PBEsol gives Cu$_2$InGaSe$_2$Te$_2$ (C2, monoclinic) a polycrystalline shear modulus in the Voigt-Reuss-Hill approximation of 23.88 GPa, a modulus of elasticity (Hill average) of 63.20 GPa, a Poisson's ratio (Voigt–Reuss–Hill average) of 0.323, an aggregate compressional wave velocity V$_P$ of 3.933 km s⁻¹, a shear sound speed (polycrystalline) of 2.010 km s⁻¹ and a Debye temperature Θ$_D$ from the average sound velocity of 227.9 K.
CHGNet 0.3.0 (machine-learned potential) predicts that NiCu$_3$O$_6$ (Cmmm, orthorhombic) has a polycrystalline shear modulus in the Voigt-Reuss-Hill approximation of 32.59 GPa, a modulus of elasticity (Hill average) of 90.82 GPa, a Poisson's ratio (Voigt–Reuss–Hill average) of 0.394, an aggregate compressional wave velocity V$_P$ of 5.688 km s⁻¹, a shear sound speed (polycrystalline) of 2.384 km s⁻¹ and a Debye temperature Θ$_D$ from the average sound velocity of 372.6 K.
PET-MAD-S 1.6 (machine-learned potential) predicts that Cu$_4$Ag$_2$Al$_9$ (P$\bar{1}$, triclinic) has a polycrystalline shear modulus in the Voigt-Reuss-Hill approximation of 37.98 GPa, a modulus of elasticity (Hill average) of 100.9 GPa, an energy relative to the C2 ordering of -0.572 meV/atom, a Poisson's ratio (Voigt–Reuss–Hill average) of 0.328, an aggregate compressional wave velocity V$_P$ of 5.263 km s⁻¹ and a shear sound speed (polycrystalline) of 2.662 km s⁻¹.
MACE-MPA-0+D3(BJ) (machine-learned potential) predicts that YScN$_2$ (C2, monoclinic) has a polycrystalline shear modulus in the Voigt-Reuss-Hill approximation of 149.0 GPa, a modulus of elasticity (Hill average) of 356.2 GPa, a Poisson's ratio (Voigt–Reuss–Hill average) of 0.195, an aggregate compressional wave velocity V$_P$ of 8.697 km s⁻¹, a shear sound speed (polycrystalline) of 5.351 km s⁻¹ and a Debye temperature Θ$_D$ from the average sound velocity of 749.3 K.
PET-MAD-S 1.6+D3(BJ) (machine-learned potential) gives B$_3$Al$_5$Sb$_7$As (R3m, rhombohedral) a polycrystalline shear modulus in the Voigt-Reuss-Hill approximation of 38.41 GPa, a modulus of elasticity (Hill average) of 96.83 GPa, an elastic stiffness constant C$_{11}$ of 114.6 GPa, an elastic stiffness constant C$_{12}$ of 37.91 GPa, an elastic stiffness constant C$_{13}$ of 37.23 GPa and an elastic stiffness constant C$_{33}$ of 158.5 GPa.
SevenNet-0 (machine-learned potential) gives Fe3CoMn2 (C2/m) a polycrystalline shear modulus in the Voigt-Reuss-Hill approximation of 74.73 GPa, a modulus of elasticity (Hill average) of 198.4 GPa, a Poisson's ratio (Voigt–Reuss–Hill average) of 0.328, an aggregate compressional wave velocity V$_P$ of 5.778 km s⁻¹, a shear sound speed (polycrystalline) of 2.926 km s⁻¹ and a Debye temperature Θ$_D$ from the average sound velocity of 443.6 K.
PBEsol+D3(BJ)-ATM gives Cd7Al (Fm-3m) a polycrystalline shear modulus in the Voigt-Reuss-Hill approximation of 24.26 GPa, a modulus of elasticity (Hill average) of 65.50 GPa, an elastic stiffness constant C$_{11}$ of 126.8 GPa, an elastic stiffness constant C$_{12}$ of 45.57 GPa, an elastic stiffness constant C$_{44}$ of 16.96 GPa and a Poisson's ratio (Voigt–Reuss–Hill average) of 0.350.
PET-OMat-S (machine-learned potential) predicts that SrPdIn (P$\bar{6}$2m, hexagonal) has a polycrystalline shear modulus in the Voigt-Reuss-Hill approximation of 20.59 GPa, a modulus of elasticity (Hill average) of 54.51 GPa, an elastic stiffness constant C$_{11}$ of 74.90 GPa, an elastic stiffness constant C$_{12}$ of 35.23 GPa, an elastic stiffness constant C$_{13}$ of 43.98 GPa and an elastic stiffness constant C$_{33}$ of 67.62 GPa.
HSE06 predicts that Ti2Fe2Rh2InAl (P-4m2) has a polycrystalline shear modulus in the Voigt-Reuss-Hill approximation of 133.0 GPa, a modulus of elasticity (Hill average) of 327.7 GPa, an elastic stiffness constant C$_{11}$ of 384.5 GPa, an elastic stiffness constant C$_{12}$ of 96.42 GPa, an elastic stiffness constant C$_{13}$ of 129.1 GPa and an elastic stiffness constant C$_{33}$ of 356.4 GPa.
SevenNet-l3i5 (machine-learned potential) predicts that PdRu (P$\bar{3}$m1, trigonal) has a polycrystalline shear modulus in the Voigt-Reuss-Hill approximation of 59.40 GPa, a modulus of elasticity (Hill average) of 163.4 GPa, an elastic stiffness constant C$_{11}$ of 311.3 GPa, an elastic stiffness constant C$_{12}$ of 183.6 GPa, an elastic stiffness constant C$_{13}$ of 163.2 GPa and an elastic stiffness constant C$_{33}$ of 326.4 GPa.
MACE-MPA-0 (machine-learned potential) predicts that Ca$_3$MgW$_4$O$_{16}$ (C2, monoclinic) has a polycrystalline shear modulus in the Voigt-Reuss-Hill approximation of 41.42 GPa, a modulus of elasticity (Hill average) of 108.4 GPa, a Poisson's ratio (Voigt–Reuss–Hill average) of 0.308, an aggregate compressional wave velocity V$_P$ of 4.995 km s⁻¹, a shear sound speed (polycrystalline) of 2.629 km s⁻¹ and a Debye temperature Θ$_D$ from the average sound velocity of 371.1 K.
PET-MAD-S 1.6 (machine-learned potential) gives BeCd$_3$SeTe$_3$ (Amm2, orthorhombic) a polycrystalline shear modulus in the Voigt-Reuss-Hill approximation of 17.28 GPa, a modulus of elasticity (Hill average) of 45.79 GPa, a Poisson's ratio (Voigt–Reuss–Hill average) of 0.325, an aggregate compressional wave velocity V$_P$ of 3.460 km s⁻¹, a shear sound speed (polycrystalline) of 1.762 km s⁻¹ and a Debye temperature Θ$_D$ from the average sound velocity of 188.9 K.